## titanium(IV) oxide(B) (space group C2/m, no. 12), Ga_Ti center, Wyckoff position 4i (0.19, 0, 0.78)
DFT-HSE06 results
ε(0/−1) − E_v: 1.14 eV
E_c − ε(0/−1): 3.24 eV

## K5Na3Mo4O16 (space group P1), interstitial H
r²SCAN with HSE06 band edges results
ε(+1/−1) − E_v: 4.36 eV
E_c − ε(+1/−1): 1.52 eV

## Ag2InAlO4 (space group P-3m1), Sn on In's site
DD-RSH-CAM results
ε(+1/0) − E_v: 2.70 eV
E_c − ε(+1/0): 0.06 eV

## C4H4BrN2NaO3 (space group C2/c, no. 15), V_O center, 8f site at (0.15, 0.12, 0.37)
DD-RSH-CAM results
ε(+1/0) − E_v: 1.35 eV
E_c − ε(+1/0): 5.42 eV
ε(0/−1) − E_v: 5.63 eV
E_c − ε(0/−1): 1.15 eV

## SrLaAsSe (space group R3m), O on As's site
DFT-HSE06 results
ε(+1/0) − E_v: 1.35 eV
E_c − ε(+1/0): 0.02 eV

## ZnGa2SiAs4 (space group I-42m, no. 121), Sn_Ga center
DD-RSH-CAM results
ε(+1/0) − E_v: 1.79 eV
E_c − ε(+1/0): 0.00 eV

## chalcopyrite GaAlN2, Si_Ga center
r²SCAN with HSE06 band edges results
ε(+1/0) − E_v: 4.18 eV
E_c − ε(+1/0): 0.05 eV

## potassium germanium fluoride (K2GeF6) (space group P-3m1, no. 164), Sb_Ge center
DFT-HSE06 results
ε(+1/0) − E_v: 5.70 eV
E_c − ε(+1/0): 3.04 eV
ε(0/−1) − E_v: 6.04 eV
E_c − ε(0/−1): 2.70 eV